Simulation summary

formula  space group  case  method  remark  result
Al2 S2 Se1  No. 44  in the Ga$_2$S$_2$Se lattice  M06-SX  -  calculated direct band gap 2.389 eV
Al2 Ga2 In1 N5  No. 8  -  r2SCAN  -  average distance d$_{avg}$ from Ga to the 4 nearest atoms 1.960 Å; average distance d$_{avg}$ from In to the 4 nearest atoms 2.132 Å
Ag1 Al2 Sc3  No. 123  in the Sc$_3$CuAl$_2$ lattice  SevenNet-l3i5 (machine-learned potential)  without LO-TO splitting  top zone-centre optical mode 298 cm⁻¹
Cd1 P3 Sb1 Si2 Zn1  No. 1  -  SevenNet-l3i5 (machine-learned potential)  -  enthalpy of formation -0.17 eV/atom
CdSnPAs  I212121  +1% biaxial strain in the (100) plane  N12  -  lowest Γ-point phonon frequency excluding acoustic modes (imaginary reported as negative) 54.78 cm⁻¹
SiI4  I-42m  -  r2SCAN+D3(BJ)  without LO-TO splitting  top zone-centre optical mode 387 cm⁻¹
Bi1 F5 O1 Tl2  No. 107  -  PBE0  -  calculated direct band gap 4.431 eV
Cu1 Mo2 Rh1  No. 123  -  LDA  doubtful: it includes the strain energy of another functional's geometry  enthalpy of formation 0.07 eV/atom